First-principles data

According to vdW-DF2, neutral iridium on the gallium site (Ir_Ga) (10-fold site) in ScIr2Ga4 (R-3m, rhombohedral) (relative to the pure elements, supercell of 49 atoms) (remark: doubtful: it includes the strain energy of another functional's geometry) has a formation enthalpy of 0.35 eV. At the BEEF-vdW level, neutral scandium on the magnesium site (Sc_Mg) (site 1 of 3) in CaMg5Sc4 (P4/mmm, tetragonal) (relative to the pure elements, supercell of 40 atoms) (remark: doubtful: it includes the strain energy of another functional's geometry) shows a formation enthalpy of 0.49 eV. According to DFT (PBEsol), neutral yttrium on the gold site (Y_Au) (site 2 of 2) in YRhAu2 (I-4m2, tetragonal) (relative to the pure elements, supercell of 32 atoms) has a formation enthalpy of 0.32 eV. According to HSE06 hybrid DFT, a neutral Au vacancy (next to 7 Au, 3 In and 2 Pd) in PdAu4In (C2/m) (36-atom cell, from the pure elements) (remark: doubtful: it includes the strain energy of another functional's geometry) has a formation enthalpy of 0.56 eV. At the PET-OMAD-S (machine-learned potential) level, a neutral boron interstitial (B_i) in Zr4Zn3Al (P4/mmm, tetragonal) (relative to the pure elements, supercell of 32 atoms) shows a formation enthalpy of 0.26 eV. According to rVV10, a neutral sulfur monovacancy (V_S) (site 1 of 7) in P2S7 (P-1, triclinic) (P-rich environment, 36 atoms per supercell) has a formation enthalpy of 1.23 eV. At the DFT (PBEsol) level, a neutral Ta vacancy in TaRhCoZn (I-4m2) (32-atom cell, from the pure elements) shows a formation enthalpy of 3.47 eV. According to r2SCAN meta-GGA, a neutral aluminum monovacancy (V_Al) (site 1 of 3) in Al7P4Sb3 (R3, rhombohedral) (relative to the pure elements, supercell of 42 atoms) has a formation enthalpy of 4.87 eV. According to r2SCAN meta-GGA, neutral zinc on the mercury site (Zn_Hg) (site 2 of 3) in Hg3Zn3Se2Te4 (Pmm2, orthorhombic) (relative to the pure elements, supercell of 24 atoms) has a formation enthalpy of -0.91 eV. At the r²SCAN+SOC level, a neutral Ge-on-Sn antisite in BaSn2Ge2 (I4/mmm) (25-atom cell, from the pure elements) (remark: doubtful: it includes the strain energy of another functional's geometry) shows a formation enthalpy of 0.20 eV. According to SG4, a neutral copper monovacancy (V_Cu) in AgCuHgGeSe4 (I-4, tetragonal) (relative to the pure elements, supercell of 32 atoms) (remark: doubtful: it includes the strain energy of another functional's geometry) has a formation enthalpy of 0.56 eV. At the DFT-LDA level, a neutral Al vacancy (site 4 of 5) in Ca2AgAl7 (P4mm) (40-atom cell, from the pure elements) (remark: doubtful: it includes the strain energy of another functional's geometry) shows a formation enthalpy of 1.68 eV.